First-principles data

Compound	Symmetry	Theory	Result
rock salt silver iodide	-	r²SCAN+D3(BJ)	highest zone-centre vibration of the computed cell 110.6 cm⁻¹
Hg4Se3Te	Amm2	BEEF-vdW	highest zone-centre vibration of the computed cell 147.8 cm⁻¹
CsKNb2O6	R3m	r²SCAN+D3(BJ)-ATM	highest zone-centre vibration of the computed cell 860.5 cm⁻¹
TiAs2O6F2	P-3m1	HSE06+D3	highest zone-centre vibration of the computed cell 1064 cm⁻¹
Cr2InB2	Cmmm	SevenNet-l3i5 (machine-learned potential)	highest zone-centre vibration of the computed cell 961.4 cm⁻¹
K2I3Br	C2/m	r2SCAN	highest zone-centre vibration of the computed cell 164.2 cm⁻¹
Ag2In2SeSTe2	P1	HSE06	highest zone-centre vibration of the computed cell 294.6 cm⁻¹; energy of mixing from AgInSTe and AgInSeTe in the Cc structure 0.392 meV/atom
Cu2InGaS4	I-4	r2SCAN	highest zone-centre vibration of the computed cell 340.9 cm⁻¹; energy of mixing from CuGaS2 and CuInS2 in the I-42d structure 3.771 meV/atom
BaAg2SiSe2S2	Fmm2	optB88-vdW	highest zone-centre vibration of the computed cell 491.1 cm⁻¹
CsAuZnTeSe	C2/m	HSE06	highest zone-centre vibration of the computed cell 224.8 cm⁻¹; energy of mixing from CsAuZnSe2 and CsAuZnTe2 in the Cmme structure 4.539 meV/atom
TeOS	P2_1/m	rVV10	highest zone-centre vibration of the computed cell 559.3 cm⁻¹
K2CaCdBi2	P-4m2	PBEsol	highest zone-centre vibration of the computed cell 192.6 cm⁻¹